Task: estimate the DFT-r2SCAN result for cubic trisodium antimonide (+0.75% biaxial strain in the (001) plane).
Answer: elastic strain energy -0.005 meV per atom and mean in-plane stress σ∥ (positive = tensile) 0.065 GPa

Q: What does DFT-HSE06 give for rock-salt indium monoarsenide (-3% uniaxial strain along [110]) (remark: doubtful)?
A: The elastic strain energy is 5.144 meV per atom.

Task: estimate the rSCAN result for hexagonal-diamond Ge [P63/mmc] (+2.4% biaxial strain in the (11-20) plane, other dimensions held).
Answer: elastic strain energy 13.97 meV per atom and mean in-plane stress σ∥ (positive = tensile) 3.878 GPa

Q: What does PET-MAD-S 1.6 (machine-learned potential) give for K2SnHfSe4 [P2/m] (+3.38% shear strain between [100] and [010])?
A: The elastic strain energy is 3.113 meV per atom and the tangential stress is 1.067 GPa.

Task: estimate the MACE-MPA-0 (machine-learned potential) result for magnesium zinc oxide (MgZn₅O₆) [P-3m1] (+1% uniaxial strain along [0001]).
Answer: elastic strain energy 0.746 meV per atom and applied uniaxial stress (σ > 0 for tension) 2.371 GPa

Task: estimate the rev-vdW-DF2 result for 2H-tungsten(IV) telluride [P6₃/mmc] (+1% uniaxial strain along [0001]).
Answer: elastic strain energy 0.300 meV per atom and applied uniaxial stress (σ > 0 for tension) 0.416 GPa

Task: estimate the Stillinger-Weber (force field) result for wurtzite cadmium monosulfide [P6₃mc] (-2% uniaxial strain along [11-20]).
Answer: elastic strain energy 3.350 meV per atom and applied uniaxial stress (σ > 0 for tension) -2.177 GPa

Q: What does DFT (LDA) give for 3R-MoS2 [R3m] (+1% uniaxial strain along [1-100])?
A: The elastic strain energy is 1.181 meV per atom and the applied uniaxial stress (σ > 0 for tension) is 2.246 GPa.

Q: What does EAM (force field) give for B2 AuMg (+1.5% biaxial strain in the (001) plane)?
A: The elastic strain energy is -1.373 meV per atom and the mean in-plane stress σ∥ (positive = tensile) is -0.729 GPa.

Q: What does DFT-r2SCAN give for digallium pentatelluride [I4/m] (+1.5% uniaxial strain along [100])?
A: The elastic strain energy is 0.822 meV per atom and the applied uniaxial stress (σ > 0 for tension) is 0.537 GPa.

Task: estimate the DFT-r2SCAN result for GeSi7 [Cm] (-0.8% biaxial strain in the (001) plane).
Answer: elastic strain energy 1.645 meV per atom and mean in-plane stress σ∥ (positive = tensile) -1.627 GPa

Q: What does DFT (LDA) give for ordered MgS₀.₅Te₀.₅ [P3m1] (-2% uniaxial strain along [0001])?
A: The elastic strain energy is 1.603 meV per atom and the applied uniaxial stress (σ > 0 for tension) is -0.911 GPa.

Task: estimate the Tersoff (force field) result for α-gallium mononitride (+1% biaxial strain in the (10-10) plane).
Answer: elastic strain energy 2.595 meV per atom and mean in-plane stress σ∥ (positive = tensile) 3.646 GPa

Task: estimate the DFT-r2SCAN result for bismuth orthoniobate [C2/c] (-2% biaxial strain in the (001) plane).
Answer: elastic strain energy 5.910 meV per atom and mean in-plane stress σ∥ (positive = tensile) -3.838 GPa

Task: estimate the Stillinger-Weber (force field) result for ordered Cd₀.₅Zn₀.₅S [R3m] (+3% shear strain between [0001] and [11-20]).
Answer: elastic strain energy 1.938 meV per atom and tangential stress 0.929 GPa

Q: What does DFT (LDA) give for Ag2In2SeS3 [C2] (+1.5% biaxial strain in the (001) plane)?
A: The elastic strain energy is 2.201 meV per atom and the mean in-plane stress σ∥ (positive = tensile) is 0.980 GPa.